When an ultrathin sheet of BiSbTe3 (R-3m, no. 166) (3 monolayers) is calculated with revPBE+D3(BJ) (remark: doubtful), the CBM depth below vacuum is 4.23 eV.
We ran PBE on the (010) Si2CGe surface (Cm, no. 8) (film thickness 6.9 Å) and found that its CBM depth below vacuum is 4.63 eV.
When the (001) ordered Zr0.5Ti0.5O2 surface (P2/c, no. 13) (film thickness 7.6 Å) is calculated with PBE, the CBM depth below vacuum is 3.47 eV.
When GaSe (phase not stated) is measured, the electron affinity is 3.35 eV. We ran PBE+D3(BJ) on a sheet of gamma-GaSe (R3m) (2 layers) and found that its CBM depth below vacuum is 3.97 eV.